Q: What does HSE06 at r2SCAN's lattice give for the sodium–nitrogen complex (Na_Zn–N_O) in ZnO (charge -1, C3v symmetry, local vibrational mode: the 2nd highest of 2, in a phonon gap) (remark: its lab check passed, but had no case like this)?
A: The harmonic wavenumber is 369 cm-1.

Q: What does r2SCAN+rVV10 give for the band of the C-C stretch of CH3 bonded to C (mixed with the N-C stretch of CH2 bonded to C and N; the lower in wavenumber of 2 such; 2 modes per cell) at the reacting site after the step N-H* + Hf(NEtMe)4 → N-Hf(NEtMe)3* + HNEtMe on α-cristobalite SiO2(101) at a coverage of 4.9 NH2 nm⁻² (slab model with a cell area of 1.6 nm²) (remark: such values missed their lab check in r2SCAN+rVV10; one of several forms of this termination; the product may have lower forms)?
A: The harmonic wavenumber (intensity-weighted mean) is 883 cm-1 and the harmonic wavenumber with D in place of H is 732 cm-1.